{"compound": "TiBr2 (titanium dibromide)", "space_group": "C2/m", "system": "neutral native titanium interstitial (Ti_{i}), 36-atom cell, Ti-rich", "method": "DFT (LDA)", "remark": "doubtful: it includes the strain energy of another functional's geometry", "formation energy [eV]": 2.63}
{"compound": "Pb4AsI5", "space_group": "P-1", "system": "neutral native arsenic interstitial (As_{i}), 30-atom cell, from the pure elements", "method": "DFT-r2SCAN", "remark": "doubtful", "formation energy [eV]": 1.15}
{"compound": "AlTiTaO6", "space_group": "P42nm", "system": "neutral antisite tantalum on the aluminum sublattice (Ta_{Al}), 36-atom cell, from the pure elements", "method": "DFT-HSE06", "remark": "doubtful: it includes the strain energy of another functional's geometry", "formation energy [eV]": 1.29}
{"compound": "BeCdZn2S4", "space_group": "Cm", "system": "neutral sulfur vacancy (V_{S}) (site 5 of 8), 32-atom cell, from the pure elements", "method": "r2SCAN+D3(BJ)-ATM", "remark": "doubtful: it includes the strain energy of another functional's geometry", "formation energy [eV]": 3.03}
{"compound": "CuAlSe2 (copper aluminum diselenide)", "space_group": "P42/m", "system": "neutral antisite aluminum on the selenium sublattice (Al_{Se}), 32-atom cell, from the pure elements", "method": "DFT (LDA)", "remark": "doubtful: it includes the strain energy of another functional's geometry", "formation energy [eV]": 3.00}
{"compound": "Ta8Pt", "space_group": "I4/mmm", "system": "neutral tantalum vacancy (V_{Ta}) (14-fold site), 27-atom cell, Ta-rich", "method": "DFT-PBEsol", "formation energy [eV]": 3.25}
{"compound": "La3YSb4", "space_group": "Cmmm", "system": "neutral yttrium vacancy (V_{Y}), 32-atom cell, from the pure elements", "method": "DFT-r2SCAN", "formation energy [eV]": 5.87}
{"compound": "ordered GaTe0.25Se0.75", "space_group": "Pmn21", "system": "neutral tellurium vacancy (V_{Te}), 32-atom cell, from the pure elements", "method": "r2SCAN+D3(BJ)", "formation energy [eV]": 2.53}